First-principles data

multilayer MoS2 (N = 5) with layer sequence AbA BcB AbA CaC AcA, stacking notation starts at the bottom, capitals mark anions / r²SCAN+rVV10 (remark: not checked against measurements) / mean electrostatic potential at layer 5's atoms minus layer 4's (from the bottom) -7.6 mV / electron transfer upward from layer 4 to layer 5 0.10 ×10¹² cm⁻²
5-layer stack of BN in Ab Bc Ca Ab Ca stacking, stacking notation starts at the bottom, capitals mark anions / r²SCAN+rVV10 (remark: not checked against measurements) / mean electrostatic potential at layer 5's atoms minus layer 4's (from the bottom) -139.0 mV / electron transfer upward from layer 4 to layer 5 3.29 ×10¹² cm⁻²
a 5-layer stack of WSe2 in AbA BcB CbC BcB CbC stacking, sites lettered from the bottom, anions in capitals / r²SCAN+rVV10 (remark: not checked against measurements) / mean electrostatic potential at layer 5's atoms minus layer 4's (from the bottom) -7.2 mV / electron transfer upward from layer 4 to layer 5 0.09 ×10¹² cm⁻²